DFT results

| Compound | System | Theory | Remark | Result |
|---|---|---|---|---|
| amorphous Ga-Zn oxide (Ga:Zn = 5:1) | Ga atom (bonded to 4 O at 1.81 to 1.86 Å) (the lower in coupling of 2 such), defect-free, quenched sample 4 | LAK on r²SCAN geometries | such values missed their lab check; a learned potential made the glass | C_Q(⁷¹Ga) -21.4 MHz |
| amorphous In-Ga-O with In:Ga = 1:5 | Ga atom (bonded to 4 O at 1.82 to 1.87 Å) (the 3rd highest in coupling of 3 such), undefected host, quenched structure no. 4 | r²SCAN with semicore states | such values missed their lab check; a learned potential made the glass; the sign means little, as η is near 1 | C_Q(⁷¹Ga) -13.3 MHz |
| amorphous indium gallium zinc oxide with an atomic ratio of In:Ga:Zn = 3:2:1 | Ga atom (bonded to 4 O; 2.66 Å from the defect) at interstitial H (charge -1; as a hydroxyl; nearest metals Zn at 2.4 Å, Ga at 2.4 Å, Ga at 2.5 Å, Ga at 2.7 Å and In at 2.9 Å) | HSE06 on r²SCAN geometries | such values missed their lab check; a learned potential made the glass; metals trap two of the electrons, and in HSE06 such forms are almost never as stable as charge +1; includes a lasting rearrangement of the glass | C_Q(⁷¹Ga) 20.5 MHz |
| amorphous Ga2O3 | Ga atom (bonded to 4 O at 1.78 to 1.89 Å), defect-free, quenched sample 5 | LAK on r²SCAN geometries | such values missed their lab check; a learned potential made the glass | C_Q(⁷¹Ga) -22.2 MHz |
| amorphous indium gallium zinc oxide with an atomic ratio of In:Ga:Zn = 2:3:1 | Ga atom (bonded to 5 O at 1.85 to 2.32 Å), undefected host, quenched structure no. 4 | LAK on r²SCAN geometries | such values missed their lab check; a learned potential made the glass | C_Q(⁷¹Ga) 21.5 MHz |
| amorphous indium gallium zinc oxide with an atomic ratio of In:Ga:Zn = 1:2:1 | Ga atom (bonded to 4 O; 3.57 Å from the defect) at an O vacancy (charge +2; the missing O was bonded to 1 In and 2 Ga; nearest metals Ga at 2.1 Å, Ga at 2.3 Å, In at 3.2 Å, In at 3.4 Å and Ga at 3.5 Å) | r²SCAN | such values missed their lab check; a learned potential made the glass; the structure isn't a minimum in HSE06; includes a lasting rearrangement of the glass | C_Q(⁷¹Ga) -9.5 MHz; asymmetry parameter η of the electric field gradient tensor 0.16 |
| amorphous In-Ga oxide (In:Ga = 1:2) | Ga atom (bonded to 4 O; 3.68 Å from the defect) at an O vacancy (charge +2; the missing O was bonded to 2 In and 1 Ga; nearest metals Ga at 2.1 Å, In at 2.2 Å, In at 2.4 Å, Ga at 2.9 Å and Ga at 3.4 Å) | r²SCAN | such values missed their lab check; a learned potential made the glass | C_Q(⁷¹Ga) 11.7 MHz; asymmetry parameter η of the electric field gradient tensor 0.49 |
| a-InGaZnO$_4$ obtained at a quenching rate of 270 K ps⁻¹ | Ga atom (bonded to 4 O; 3.48 Å from the defect) at an O vacancy with one H 4.0 Å away (charge -1; as H on metal; the missing O was bonded to 2 In and 1 Ga; the metals nearest to the vacant site are Zn at 1.7 Å, In at 2.0 Å, In at 2.5 Å, Zn at 3.0 Å and Ga at 3.5 Å) | r²SCAN | such values missed their lab check; a learned potential made the glass; it may ionize in a larger cell; metals trap two of the electrons, and in HSE06 such forms are almost never as stable as charge +1 | C_Q(⁷¹Ga) 19.4 MHz; asymmetry parameter η of the electric field gradient tensor 0.74 |
| amorphous indium gallium zinc oxide with an atomic ratio of In:Ga:Zn = 1:4:1 | Ga atom (bonded to 4 O at 1.81 to 1.87 Å) (the 3rd highest in coupling of 3 such), undefected host, quenched structure no. 6 | LAK on r²SCAN geometries | such values missed their lab check; a learned potential made the glass | C_Q(⁷¹Ga) -12.3 MHz |
| amorphous Ga-Zn-O with Ga:Zn = 2:1 | Ga atom (bonded to 4 O; 3.13 Å from the defect) at interstitial H (charge +1; as a hydroxyl; nearest metals Zn at 2.3 Å, Ga at 2.4 Å, Ga at 2.9 Å, Zn at 3.0 Å and Ga at 3.1 Å) | r²SCAN | such values missed their lab check; a learned potential made the glass; includes a lasting rearrangement of the glass | C_Q(⁷¹Ga) 21.3 MHz; asymmetry parameter η of the electric field gradient tensor 0.36 |
| amorphous Ga-Zn oxide (Ga:Zn = 1:2) | Ga atom (bonded to 5 O; to 4 O without the defect; 3.66 Å from the defect) at an O vacancy (charge 0; the missing O was bonded to 1 Ga and 2 Zn; nearest metals Zn at 1.3 Å, Ga at 1.6 Å, Zn at 1.7 Å, Zn at 3.4 Å and Ga at 3.5 Å) | HSE06 on r²SCAN geometries | such values missed their lab check; a learned potential made the glass | C_Q(⁷¹Ga) 16.0 MHz |
| amorphous In-Ga-O with In:Ga = 2:1 | Ga atom (bonded to 4 O; 3.53 Å from the defect) at an O vacancy (charge 0; the missing O was bonded to 1 In and 2 Ga; nearest metals Ga at 1.5 Å, In at 2.1 Å, Ga at 2.1 Å, In at 3.0 Å and In at 3.5 Å) | HSE06 on r²SCAN geometries | such values missed their lab check; a learned potential made the glass; the sign means little, as η is near 1 | C_Q(⁷¹Ga) 12.7 MHz |